| Compound | Symmetry | System | Method | Result |
|---|---|---|---|---|
| Cu₂CdGeTeSe₃ | #8 | - | r²SCAN+rVV10 | total magnetic moment per atom 0.00 μB/atom |
| In₃GeO₆ | #148 | - | DFT-r2SCAN | ρ 6.77 g cm⁻³; energy relative to competing phases 132 meV atom⁻¹; cohesive energy of the solid 4.48 eV/atom; DOS(E_F) 0.09 per eV per atom |
| LaSiP₃ | #33 | temperature: 300 | Boltzmann equation in the hybrid HSE06 | average lattice thermal conductivity at 300 K from the Boltzmann transport equation (HSE06) 5.77 W m⁻¹ K⁻¹; lowest principal lattice thermal conductivity (LTC) at 300 K from an HSE06 phonon BTE calculation 3.00 W m⁻¹ K⁻¹; κ_L anisotropy (max/min) at 300 K from the HSE06 phonon BTE 2.93; HSE06 mean relative line width of the phonon modes at 300 K from the Peierls-Boltzmann equation 0.92 %; relative coherence contribution to the lattice thermal conductivity at 300 K (BTE, HSE06) 3.01 % |
| Tc₂OsN | #187 | - | DFT-r2SCAN | ρ 14.04 g cm⁻³; cohesive energy of the solid 6.53 eV/atom; DOS(E_F) 0.469 per eV per atom |
| AlRhO₃ | #148 | - | DFT-r2SCAN | mean atomic volume 9.6 A^3/atom |
| C15 LaOs₂ | - | - | DFT-r2SCAN | Fermi speed 3.48 10⁵ m/s |
| Hf₅Al₃N | #193 | - | r²SCAN, with independent particles | film k at 365 nm 2.29; film refractive index at 365 nm 2.51 |
| RbCuSe₄ | #19 | - | DD-r²SCANH with spin-orbit coupling | E_g^dir − E_g (DD-r2SCANH) 0.01 eV |
| K₂H | #164 | - | DFT-r2SCAN | r2SCAN resistivity of a square wire of width 8 nm at 300 K 29.6 μΩ·cm |
| BaPd₂Ge₂ | #139 | - | DFT-r2SCAN | E_f -0.69 eV/atom |
| ordered LiIn₀.₅Al₀.₅ | #51 | - | DFT-r2SCAN | E_f -0.27 eV/atom |
| Cs2Ge2Te5 | P213 | temperature: 300 | Boltzmann equation in PET-MAD, on a structure that the potential relaxed and DFT didn't | mean phonon thermal conductivity κ_ph at 300 K from the Peierls-Boltzmann equation with a learned interatomic potential 0.16 W m⁻¹ K⁻¹; lattice contribution to the thermal conductivity at 300 K, maximum over all directions (Boltzmann transport, machine-learnt potential) 0.16 W m⁻¹ K⁻¹; lowest directional lattice thermal conductivity at 300 K from the Boltzmann transport equation with a machine-learning interatomic potential 0.16 W m⁻¹ K⁻¹; κ_L anisotropy (max/min) at 300 K from the phonon BTE with an ML potential 1.00; directionally averaged lattice thermal conductivity κ_L of the isotopically pure crystal at 300 K from the phonon BTE with an ML potential 0.16 W m⁻¹ K⁻¹; average phonon linewidth as a percentage of frequency at 300 K from a BTE calculation with a machine learning potential (MLP) 7.82 % |
| Sr₃Pd₂Cu₄As₆(116) surface | #119 | - | DFT-r2SCAN | E_vac − E_F 3.81 eV |
| Zr₄B₄BiS | #187 | - | DFT-PBEsol | ρ 7.68 g cm⁻³; energy relative to competing phases 64 meV atom⁻¹; DOS(E_F) 0.25 per eV per atom |
| Mg2Ti3C2O3 | R-3m | (0001) surface | DFT-r2SCAN | surface energy per unit area 1.98 J m⁻² |
| NaBiSe2 | C2/c | (22-1) surface | r²SCAN+rVV10 | surface energy per unit area 0.37 J m⁻² |
| tetragonal scheelite bismuth vanadate | - | - | DFT-r2SCAN | E_f -2.12 eV/atom |
| LaGdCuTiO6 | Pc | - | r²SCAN+U, with HSE06's ε∞ | highest Γ-point phonon frequency including LO–TO splitting 748 cm⁻¹; greatest of the three principal refractive indices 2.25 |
| 2H-barium nickelate | - | - | r²SCAN+U+rVV10 | bulk modulus 104 GPa |
| AcIn₃ | #194 | spin-orbit: if heavy | Ziman's formula (on r²SCAN's electron-phonon coupling, with PBEsol's spin-orbit correction) | phonon-limited TCR at 300 K (r2SCAN, including any SOC correction) 0.342 % per K |
| MnTa₂NbS₆ | #2 | - | DFT-r2SCAN | ρ 6.19 g cm⁻³; energy relative to competing phases 103 meV atom⁻¹; cohesive energy of the solid 5.52 eV/atom; DOS(E_F) 0.21 per eV per atom |
| ordered Sn₀.₈₇₅Ge₀.₁₂₅O₂ | #71 | - | DFT-HSE06 | calculated band gap with SOC 2.93 eV; ρ 6.88 g cm⁻³; energy relative to competing phases 20 meV atom⁻¹ |
| 413 MAX phase AlTi₄N₃(101̄0) surface | - | - | DFT-r2SCAN | E_vac − E_F 3.48 eV |
| YAlGe(112̄0) surface | #194 | - | DFT-r2SCAN | E_vac − E_F 4.09 eV |
| TmHO | #216 | - | DFT-r2SCAN | ρ 8.97 g cm⁻³; energy relative to competing phases -27 meV atom⁻¹ |
| CuTe₃ | #229 | - | r²SCAN+rVV10 | ρ 7.03 g cm⁻³; energy relative to competing phases 163 meV atom⁻¹; cohesive energy of the solid 2.78 eV/atom; DOS(E_F) 0.57 per eV per atom |
| PbAs | #194 | - | DFT (LDA) | mean atomic volume 25.4 A^3/atom |
| Nb₂V₄O₉ | #158 | - | r²SCAN+U | ρ 5.37 g cm⁻³; energy relative to competing phases 12 meV atom⁻¹ |
| Tl₂SrPbSi₂Te₆ | #163 | - | r²SCAN+rVV10 | total magnetic moment per atom 0.00 μB/atom |
| Mo4Ge3Si | R3 | - | DFT-r2SCAN | bulk modulus 205 GPa |
| Lu₃Au₃Bi₄ | #220 | - | DFT-HSE06 | calculated VBM–CBM gap 0.54 eV |
| magnesium gallium selenide | #166 | wavelength: 850, thickness: 1000, diameter: 20, bias: 1, gap: HSE06, bands: hse06 | AMSET (on HSE06's bands) | electron drift mobility in the photodiode 364.9 cm2/V·s; hole mobility in the photodiode 22.5 cm2/V·s |